{"compound": "triclinic C10H14B2Cl4MnN2O4", "space_group": "P-1", "method": "r2SCAN+rVV10", "Bader volume averaged over Cl sites [Å³]": 29.7}
{"compound": "orthorhombic IrErSi", "space_group": "Pnma", "method": "r2SCAN", "Bader volume averaged over Er sites [Å³]": 14.4, "Bader volume averaged over Ir sites [Å³]": 23.5, "Bader volume averaged over Si sites [Å³]": 14.4}
{"compound": "triclinic C18H32CuN2O8P2", "space_group": "P-1", "method": "r2SCAN+rVV10", "Bader volume averaged over N sites [Å³]": 12.2, "Bader volume averaged over H sites [Å³]": 5.5, "Bader volume averaged over Cu sites [Å³]": 9.6, "Bader volume averaged over C sites [Å³]": 9.9, "Bader volume averaged over P sites [Å³]": 3.5, "Bader volume averaged over O sites [Å³]": 16.8}
{"compound": "orthorhombic ReSrO2N", "space_group": "Pmma", "method": "r2SCAN", "Bader volume averaged over Sr sites [Å³]": 15.5, "Bader volume averaged over Re sites [Å³]": 10.5, "Bader volume averaged over O sites [Å³]": 11.7, "Bader volume averaged over N sites [Å³]": 12.2}
{"compound": "monoclinic Sr6TeSe3S2", "space_group": "C2/m", "method": "r2SCAN+rVV10", "Bader volume averaged over Sr sites [Å³]": 19.5, "Bader volume averaged over Te sites [Å³]": 47.7, "Bader volume averaged over Se sites [Å³]": 41.4, "Bader volume averaged over S sites [Å³]": 38.1}
{"compound": "Sr2PdAg3Ga4", "space_group": "P-4m2", "method": "r2SCAN", "Bader volume averaged over Sr sites [Å³]": 19.4, "Bader volume averaged over Pd sites [Å³]": 23.4, "Bader volume averaged over Ag sites [Å³]": 24.1, "Bader volume averaged over Ga sites [Å³]": 19.8}
{"compound": "rhombohedral AlZn2RhSc4", "space_group": "R-3m", "method": "r2SCAN", "Bader volume averaged over Sc sites [Å³]": 11.7, "Bader volume averaged over Rh sites [Å³]": 28.7, "Bader volume averaged over Zn sites [Å³]": 22.2, "Bader volume averaged over Al sites [Å³]": 25.4}
{"compound": "inverse spinel SnZn2O4", "space_group": "P4_122", "method": "r2SCAN", "Bader volume averaged over Zn sites [Å³]": 9.9, "Bader volume averaged over Sn sites [Å³]": 9.8, "Bader volume averaged over O sites [Å³]": 12.8}
{"compound": "Mg6Pd2Ag", "space_group": "P-3m1", "method": "r2SCAN", "Bader volume averaged over Mg sites [Å³]": 7.2, "Bader volume averaged over Pd sites [Å³]": 44.2, "Bader volume averaged over Ag sites [Å³]": 29.9}
{"compound": "Ti4CuZn", "space_group": "P4/mmm", "method": "r2SCAN", "Bader volume averaged over Ti sites [Å³]": 13.4, "Bader volume averaged over Cu sites [Å³]": 18.3, "Bader volume averaged over Zn sites [Å³]": 19.3}
{"compound": "cubic Cu3U3Sb4", "space_group": "I-43d", "method": "r2SCAN", "Bader volume averaged over U sites [Å³]": 22.5, "Bader volume averaged over Cu sites [Å³]": 15.3, "Bader volume averaged over Sb sites [Å³]": 28.7}
{"compound": "Sc3MnIn3Ge2", "space_group": "P-62m", "method": "r2SCAN", "Bader volume averaged over Sc sites [Å³]": 12.8, "Bader volume averaged over Mn sites [Å³]": 17.4, "Bader volume averaged over In sites [Å³]": 23.5, "Bader volume averaged over Ge sites [Å³]": 27.4}
{"compound": "monoclinic Ag3LaF6", "space_group": "P2_1/c", "method": "r2SCAN", "Bader volume averaged over Ag sites [Å³]": 17.4, "Bader volume averaged over La sites [Å³]": 17.8, "Bader volume averaged over F sites [Å³]": 13.1}
{"compound": "tetragonal Bi2Pd", "method": "r2SCAN+rVV10", "Bader volume averaged over Pd sites [Å³]": 19.0, "Bader volume averaged over Bi sites [Å³]": 27.4}
{"compound": "orthorhombic C7H7IO", "space_group": "Pca2_1", "method": "r2SCAN+rVV10", "Bader volume averaged over C sites [Å³]": 10.5, "Bader volume averaged over H sites [Å³]": 6.5, "Bader volume averaged over O sites [Å³]": 13.6, "Bader volume averaged over I sites [Å³]": 48.2}
{"compound": "orthorhombic MnMgLa2Se5", "space_group": "Cmc2_1", "method": "r2SCAN", "Bader volume averaged over La sites [Å³]": 21.8, "Bader volume averaged over Mg sites [Å³]": 6.2, "Bader volume averaged over Mn sites [Å³]": 13.5, "Bader volume averaged over Se sites [Å³]": 31.9}
{"compound": "tetragonal Ni2UGe2", "space_group": "I4/mmm", "method": "r2SCAN", "Bader volume averaged over U sites [Å³]": 20.7, "Bader volume averaged over Ni sites [Å³]": 13.3, "Bader volume averaged over Ge sites [Å³]": 16.7}
{"compound": "monoclinic PtRuSb6", "space_group": "C2/m", "method": "r2SCAN+rVV10", "Bader volume averaged over Ru sites [Å³]": 19.4, "Bader volume averaged over Pt sites [Å³]": 23.4, "Bader volume averaged over Sb sites [Å³]": 26.4}
{"compound": "orthorhombic Sc5GeBi2", "space_group": "Pnma", "method": "r2SCAN", "Bader volume averaged over Sc sites [Å³]": 14.4, "Bader volume averaged over Ge sites [Å³]": 34.7, "Bader volume averaged over Bi sites [Å³]": 39.3}
{"compound": "triclinic MoRb2As2O9", "space_group": "P-1", "method": "r2SCAN", "Bader volume averaged over Rb sites [Å³]": 26.8, "Bader volume averaged over Mo sites [Å³]": 8.9, "Bader volume averaged over As sites [Å³]": 7.9, "Bader volume averaged over O sites [Å³]": 16.8}
{"compound": "monoclinic FeGe2F6", "space_group": "C2/c", "method": "r2SCAN+U+rVV10", "Bader volume averaged over Fe sites [Å³]": 10.0, "Bader volume averaged over Ge sites [Å³]": 16.3, "Bader volume averaged over F sites [Å³]": 14.3}
{"compound": "AgSbBr6", "space_group": "P42/m", "method": "r2SCAN+rVV10", "Bader volume averaged over Ag sites [Å³]": 20.5, "Bader volume averaged over Sb sites [Å³]": 15.2, "Bader volume averaged over Br sites [Å³]": 33.5}
{"compound": "tetragonal AuPdV", "space_group": "I4mm", "method": "r2SCAN", "Bader volume averaged over V sites [Å³]": 10.7, "Bader volume averaged over Pd sites [Å³]": 17.0, "Bader volume averaged over Au sites [Å³]": 18.9}
{"compound": "monoclinic PtBi2LiO6", "space_group": "P2_1/c", "method": "r2SCAN", "Bader volume averaged over Li sites [Å³]": 3.2, "Bader volume averaged over Bi sites [Å³]": 16.8, "Bader volume averaged over Pt sites [Å³]": 11.7, "Bader volume averaged over O sites [Å³]": 12.6}
{"compound": "Sr2MgPt3Sn4", "space_group": "P-4m2", "method": "r2SCAN", "Bader volume averaged over Sr sites [Å³]": 19.6, "Bader volume averaged over Mg sites [Å³]": 7.1, "Bader volume averaged over Pt sites [Å³]": 29.3, "Bader volume averaged over Sn sites [Å³]": 25.9}
{"compound": "Y2TiAlN", "space_group": "P4/mmm", "method": "r2SCAN", "Bader volume averaged over Y sites [Å³]": 16.3, "Bader volume averaged over Ti sites [Å³]": 15.9, "Bader volume averaged over Al sites [Å³]": 33.9, "Bader volume averaged over N sites [Å³]": 14.5}
{"compound": "Sc4FeAg3", "space_group": "P4/mmm", "method": "r2SCAN", "Bader volume averaged over Sc sites [Å³]": 12.0, "Bader volume averaged over Fe sites [Å³]": 23.4, "Bader volume averaged over Ag sites [Å³]": 27.0}
{"compound": "cubic Co4B6O13", "space_group": "I-43m", "method": "r2SCAN+U", "Bader volume averaged over Co sites [Å³]": 11.1, "Bader volume averaged over B sites [Å³]": 1.2, "Bader volume averaged over O sites [Å³]": 12.2}
{"compound": "monoclinic SnScF5", "space_group": "C2/c", "method": "r2SCAN", "Bader volume averaged over Sc sites [Å³]": 8.2, "Bader volume averaged over Sn sites [Å³]": 23.7, "Bader volume averaged over F sites [Å³]": 16.2}
{"compound": "tetragonal Al5Ti3", "space_group": "P4/mmm", "method": "r2SCAN", "Bader volume averaged over Ti sites [Å³]": 12.6, "Bader volume averaged over Al sites [Å³]": 17.7}
{"compound": "cubic Be13Gd", "space_group": "Fm-3c", "method": "r2SCAN", "Bader volume averaged over Gd sites [Å³]": 16.5, "Bader volume averaged over Be sites [Å³]": 9.0}
{"compound": "monoclinic BiIn3Te", "space_group": "P2_1/m", "method": "r2SCAN+rVV10", "Bader volume averaged over In sites [Å³]": 27.1, "Bader volume averaged over Bi sites [Å³]": 38.0, "Bader volume averaged over Te sites [Å³]": 40.0}